{"compound": "the aqueous cleavage of the Si-Si bond of SiH3-SiH3 (a cluster model of silicon) by HF with HCl", "system": "3 further explicit waters, etchant at 1 mol/L, its parts already together, direct path with no adduct", "method": "LC-ωPBE-D3(BJ)/SMD//B3LYP-D4", "remark": "this method missed its lab check; the change with temperature is unreliable", "log10 of the Eyring rate constant per bond (s⁻¹) at 80 °C and 1 M preassociated etchant": -6.5}
{"compound": "the aqueous cleavage of the Si-N bond of Si(CH3)(NH2)2-NHSiH3 (a cluster model of SiCN) by F⁻", "system": "3 further explicit waters, etchant at 1 mol/L, associative path", "method": "r2SCAN-D4/SMD//B3LYP-D4", "remark": "this method missed its lab check; the change with temperature is unreliable; ωB97M-V's Si-N barriers are far below those from measured etch rates", "log10 of the per-bond transition state theory rate in s⁻¹ at 80 °C in 1 M etchant": 0.0}
{"compound": "hydrolytic cleavage of the silicon–oxygen bond of the SiO₂ model compound Si(OH)₃-OSiH₃ by H₃O⁺ in aqueous acid", "system": "3 further explicit waters, etchant at 1 mol/L, associative path", "method": "PBE0-D3(BJ)/SMD//B3LYP-D4", "remark": "this method missed its lab check; the change with temperature is unreliable; probably too high, as the hydronium must stay beside the bond", "log10 of the per-bond transition state theory rate in s⁻¹ at 80 °C in 1 M etchant": -1.6, "log10 of the per-bond transition state theory rate in s⁻¹ at 160 °C in 1 M etchant": -0.8}
{"compound": "Ge-H oxidation step for SiGe in aqueous PAA (peracetic acid) modeled with the Ge(SiH₃)F₂-H cluster", "system": "3 further explicit waters, etchant at 1 mol/L, multistep oxidation", "method": "LC-ωPBE-D3(BJ)/SMD//B3LYP-D4", "remark": "this method missed its lab check; the change with temperature is unreliable; ωB97M-V's barriers for Ge and SiGe are far above those from measured etch rates", "log10 of the per-bond transition state theory rate in s⁻¹ at 80 °C in 1 M etchant": -11.1}